First-principles data

Compound  Symmetry  Theory  Bulk modulus [GPa]
KCu2H3P2O8F2  C2/m  r2SCAN+U+rVV10  56
InCdSbS  #160  r2SCAN+rVV10  50
MgTb2  #139  r2SCAN  38
Nb3P  I-4  r2SCAN  205